Computed values

formula; space group; system; theory; cell volume per atom [Å³ per atom]
Sr3PbSn2O9; P-3m1; under 16 GPa pressure; CHGNet 0.3.0 (machine-learned potential); 13.3